| crystal | symmetry | system | method | remark | result |
|---|---|---|---|---|---|
| rhombohedral Mg<sub>3</sub>ZrCu<sub>4</sub> | R-3m, No. 166 | - | MACE-MPA-0 (machine-learned potential) | - | formation enthalpy -0.10 eV/atom |
| monoclinic Sb<sub>4</sub>TeSe<sub>5</sub> | Cm, No. 8 | - | BEEF-vdW | - | formation enthalpy -0.24 eV/atom |
| Hf4PtS10 | C2/m | sheet, 2 layers | r2SCAN+D3(BJ) | - | harmonic average of the effective mass of holes over crystal directions 0.480 m_e |
| monoclinic Cs<sub>6</sub>Cd<sub>6</sub>SCl<sub>11</sub>Br<sub>6</sub> | C2/m, No. 12 | - | M05-2X | - | calculated widest gap in the density of states around E<sub>F</sub> 4.769 eV; calculated occupied-unoccupied gap 4.769 eV; largest single-site spin moment (m<sub>max</sub>) 0.541 Bohr magnetons |
| monoclinic Y<sub>3</sub>Sc<sub>5</sub>N<sub>8</sub> | Cm, No. 8 | neutral missing N atom (site 5 of 8), 32-atom cell | hybrid DFT (HSE06) | - | calculated widest gap in the density of states around E<sub>F</sub> 0.705 eV; calculated occupied-unoccupied gap 0.000 eV |
| Hf2NbWC4 | C2/m | (010) surface, 4.7 Å film | DFT (PBEsol) | - | surface energy γ 3.52 J m⁻² |
| orthorhombic Ag<sub>3</sub>In<sub>5</sub> | Pmm2, No. 25 | neutral missing In atom (site 4 of 5), 32-atom cell, In-rich | BEEF-vdW | doubtful: it includes the strain energy of another functional's geometry | defect formation energy -0.34 eV |
| Co4PdNi | P-6m2 | (11-20) surface, 7.6 Å film | DFT (r2SCAN) | - | net magnetic moment μ 1.47 μ_B/atom |
| tetragonal Fe<sub>5</sub>Ga<sub>2</sub>Si | I4/mmm, No. 139 | Sb-on-Si substitution, 1 in 4 | DFT (PBEsol) | - | density of states within about 0.4 eV of the Fermi energy 0.884 states/eV per atom; spin polarization near the Fermi level 17.22 %; total spin magnetic moment of the cell 11.01 Bohr magnetons; largest single-site spin moment (m<sub>max</sub>) 2.345 Bohr magnetons |
| tetragonal CaRhSi(101) slab | P4/nmm, No. 129 | 14.0 Å film | HISS | - | density of states within about 0.2 eV of the Fermi energy 0.401 states/eV per atom |
| Zr2Cu2Si2AsP | P4mm | neutral As vacancy, 32-atom cell, from the pure elements | hybrid DFT (HSE06) | doubtful: it includes the strain energy of another functional's geometry | defect formation energy 2.62 eV |
| tetragonal YZr<sub>3</sub>Cu<sub>2</sub> | P4mm, No. 99 | - | r2SCAN+D3(BJ) | - | density of states within about 0.4 eV of the Fermi energy 0.845 states/eV per atom |